Simulation summary

Q: What does optPBE-vdW give for Cu₅Rh₂ (P1̄, #2)?
A: The density of states within about 0.4 eV of the Fermi energy is 0.963 states/eV per atom.

Task: estimate the hybrid DFT (HSE06) result for a neutral Sc-on-Ru antisite in ScNbRuRh (F-43m) (32-atom cell).
Answer: density of states within about 0.4 eV of the Fermi energy 0.698 states/eV per atom